1T-SnSe2 [P-3m1], sheet, 4 layers by PET-OMat-S+D3(BJ) (machine-learned potential) → cleaving energy 0.39 J/m^2
rhombohedral ordered InAl₀.₅Ga₀.₅S₃ [R3] by PET-MAD-S 1.6+D3(BJ) (machine-learned potential) → E_f -0.91 eV per atom
tetragonal BPS₄ [I-4], (100) facet, 13.2 Å film by LDA → IP 5.34 eV
orthorhombic HfNCl [Pmmn], 2D slab, 1 layer by LDA → electron affinity (EA) 4.25 eV
trigonal TiMoSe₂Te₂ [P3m1], neutral tellurium vacancy (V_Te) (next to 3 Ti), 24-atom cell by r²SCAN → density of states within about 0.4 eV of the Fermi energy 0.203 states/eV per atom
cubic LuCu₅, neutral copper vacancy (V_Cu) (6-fold site), 24-atom cell by r²SCAN → density of states within about 0.4 eV of the Fermi energy 0.457 states/eV per atom
rhombohedral ordered LiTa₀.₅Nb₀.₅O₃ [R3], magnesium at the lithium position (Mg_Li) (site 2 of 2), 1 in 8 by LAK → calculated maximum gap around the Fermi energy 3.910 eV, calculated occupied-unoccupied gap 0.000 eV
tetragonal Si₂GeC [P-4m2] by GFN1-xTB (tight binding) → density of states within about 0.4 eV of the Fermi energy 0.113 states/eV per atom, shear modulus (VRH average) 65.95 GPa, Hill-averaged Young's modulus 168.3 GPa, isotropic Poisson ratio (VRH) 0.276, longitudinal wave speed cL in a polycrystal 7.714 km s⁻¹, speed of sound (shear waves, polycrystal) 4.289 km s⁻¹
rhombohedral InCu₃O₂ [R-3m] by GGA-PBEsol → density of states within about 0.4 eV of the Fermi energy 0.112 states/eV per atom, shear modulus (VRH average) 9.81 GPa, Hill-averaged Young's modulus 27.85 GPa, elastic stiffness coefficient c11 76.61 GPa, elastic stiffness coefficient c12 40.65 GPa, elastic stiffness coefficient c13 51.19 GPa
orthorhombic HfWO₄ [Cmmm], (010) facet, 10.4 Å film by WC (remark: doubtful: it includes the strain energy of another functional's geometry) → specific surface energy 1.05 J/m^2
orthorhombic B₃N₂As [Imm2], (100) facet, 8.6 Å film by LDA → calculated smallest valence-to-conduction band gap at the same k-point 1.665 eV
sphalerite (ZnS), neutral sulfur vacancy (V_S), 32-atom cell, S-rich by LDA → ΔEf 3.96 eV